DFT results

A tungsten-on-gallium substitution (WGa) in indium gallium zinc oxide (No. 10) (Ga and Zn ordered in rows, charge +1, spin 1, about Cs symmetry, nucleus: In with 6 O at 2.15 to 2.26 Å, 3.7 Å from the atom with the most spin) was studied in HSE (remark: the isotropic part lacks core polarization), where its ¹¹⁵In isotropic hyperfine constant equals 37.0 MHz and its anisotropic ¹¹⁵In hyperfine interaction constant b (A∥ = a + 2b) equals 1.27 MHz.
A tellurium-on-oxygen substitution (TeO) in bixbyite diindium trioxide (charge +1, spin 1/2, about C1 symmetry, nucleus: In with 6 O at 2.12 to 2.25 Å, 4.24 Å from the atom with the most spin) was studied in r2SCAN on HSE06 geometries (remark: this charge is never the stable one; the isotropic part lacks core polarization), where its ¹¹⁵In isotropic hyperfine constant equals 111 MHz and its anisotropic ¹¹⁵In hyperfine interaction constant b (A∥ = a + 2b) equals 5.64 MHz.
Mg on In's site next to P on In's site in zinc-blende InP (F-43m) (charge 0, spin 1/2, about C1 symmetry, nucleus: In with 4 P at 2.54 to 2.61 Å, 6.46 Å from the atom with the most spin) was studied in PBEsol on HSE06 geometries (remark: the isotropic part lacks core polarization), where its ¹¹⁵In isotropic hyperfine constant equals 146 MHz and its anisotropic ¹¹⁵In hyperfine interaction constant b (A∥ = a + 2b) equals 6.46 MHz.